DFT results

crystal  symmetry  functional  lowest optical phonon at the zone centre (negative if imaginary) [cm⁻¹]
KTaAs2  I-42d  PBEsol  15.68
KNa2Au3SbAs  R3m  PBEsol  41.34